We ran AM05 on tetragonal WNb6Pd in I4/mmm, #139 and found that its volume is 17.0 Å³/atom.